Crystal	Symmetry	Functional	Result
hexagonal CaGe2Rh3	P6/mmm, hexagonal	r2SCAN meta-GGA	calcium 3d density of states at the Fermi energy per eV per calcium atom 0.12; rhodium 4d density of states at the Fermi energy per eV per rhodium atom 0.41; germanium 4s density of states at the Fermi energy per eV per germanium atom 0.034; germanium 4p density of states at the Fermi energy per eV per germanium atom 0.26
cubic CuLaYZn	F-43m, cubic	r2SCAN meta-GGA	lanthanum 5d density of states at the Fermi energy per eV per lanthanum atom 0.99; lanthanum 4f density of states at the Fermi energy per eV per lanthanum atom 0.11; yttrium 4d density of states at the Fermi energy per eV per yttrium atom 0.77; copper 3d density of states at the Fermi energy per eV per copper atom 0.14; zinc 3d density of states at the Fermi energy per eV per zinc atom 0.012
monoclinic BaBr4Y	C2/c, monoclinic	r²SCAN+rVV10	barium 5d density of states at the Fermi energy per eV per barium atom 0.11; yttrium 4d density of states at the Fermi energy per eV per yttrium atom 0.23; bromine 4p density of states at the Fermi energy per eV per bromine atom 0.005
orthorhombic MnNdSi2	Cmcm, orthorhombic	r2SCAN meta-GGA	neodymium 5d density of states at the Fermi energy per eV per neodymium atom 0.30; manganese 3d density of states at the Fermi energy per eV per manganese atom 0.50; silicon 3p density of states at the Fermi energy per eV per silicon atom 0.12
tetragonal NiPt4Sn3Sr2	P-4m2, tetragonal	r2SCAN meta-GGA	strontium 4d density of states at the Fermi energy per eV per strontium atom 0.35; nickel 3d density of states at the Fermi energy per eV per nickel atom 0.86; platinum 5d density of states at the Fermi energy per eV per platinum atom 0.31; tin 5s density of states at the Fermi energy per eV per tin atom 0.045; tin 5p density of states at the Fermi energy per eV per tin atom 0.51
monoclinic MnNb2Ti3	P21/m, monoclinic	r2SCAN meta-GGA	titanium 3d density of states at the Fermi energy per eV per titanium atom 1.02; niobium 4d density of states at the Fermi energy per eV per niobium atom 0.79; manganese 3d density of states at the Fermi energy per eV per manganese atom 0.92
tetragonal Ni4P3Y	P4/mmm, tetragonal	r2SCAN meta-GGA	yttrium 4d density of states at the Fermi energy per eV per yttrium atom 0.51; nickel 3d density of states at the Fermi energy per eV per nickel atom 0.67; phosphorus 3p density of states at the Fermi energy per eV per phosphorus atom 0.30
tetragonal MnMo4	I4/m, tetragonal	r2SCAN meta-GGA	molybdenum 4d density of states at the Fermi energy per eV per molybdenum atom 0.63; manganese 3d density of states at the Fermi energy per eV per manganese atom 0.54
rhombohedral NiSe	R3m, rhombohedral	r2SCAN meta-GGA	nickel 3d density of states at the Fermi energy per eV per nickel atom 0.40; selenium 4p density of states at the Fermi energy per eV per selenium atom 0.28
triclinic S6ScTi3	P-1, triclinic	r2SCAN meta-GGA	scandium 3d density of states at the Fermi energy per eV per scandium atom 0.18; titanium 3d density of states at the Fermi energy per eV per titanium atom 0.47; sulfur 3p density of states at the Fermi energy per eV per sulfur atom 0.033
orthorhombic CoIn2Y	Cmcm, orthorhombic	r2SCAN meta-GGA	yttrium 4d density of states at the Fermi energy per eV per yttrium atom 0.79; cobalt 3d density of states at the Fermi energy per eV per cobalt atom 0.78; indium 5s density of states at the Fermi energy per eV per indium atom 0.026; indium 5p density of states at the Fermi energy per eV per indium atom 0.36
Pd3V4Te16	C2/m	r²SCAN+rVV10	palladium 4d density of states at the Fermi energy per eV per palladium atom 0.13; vanadium 3d density of states at the Fermi energy per eV per vanadium atom 0.75; tellurium 5s density of states at the Fermi energy per eV per tellurium atom 0.011; tellurium 5p density of states at the Fermi energy per eV per tellurium atom 0.31
hexagonal NaRh6Si4	P-6m2, hexagonal	r2SCAN meta-GGA	rhodium 4d density of states at the Fermi energy per eV per rhodium atom 0.47; silicon 3p density of states at the Fermi energy per eV per silicon atom 0.099
rhombohedral Ag9CaSr2	R-3m, rhombohedral	r2SCAN meta-GGA	strontium 4d density of states at the Fermi energy per eV per strontium atom 0.72; calcium 3d density of states at the Fermi energy per eV per calcium atom 0.31; silver 4d density of states at the Fermi energy per eV per silver atom 0.040
tetragonal BaGaPt2Zn	I-4m2, tetragonal	r2SCAN meta-GGA	barium 5d density of states at the Fermi energy per eV per barium atom 0.43; platinum 5d density of states at the Fermi energy per eV per platinum atom 0.26; zinc 3d density of states at the Fermi energy per eV per zinc atom 0.007; gallium 4s density of states at the Fermi energy per eV per gallium atom 0.078; gallium 4p density of states at the Fermi energy per eV per gallium atom 0.59
tetragonal Sb3ZnZr2	P-4m2, tetragonal	r2SCAN meta-GGA	zirconium 4d density of states at the Fermi energy per eV per zirconium atom 0.89; zinc 3d density of states at the Fermi energy per eV per zinc atom 0.013; antimony 5s density of states at the Fermi energy per eV per antimony atom 0.007; antimony 5p density of states at the Fermi energy per eV per antimony atom 0.20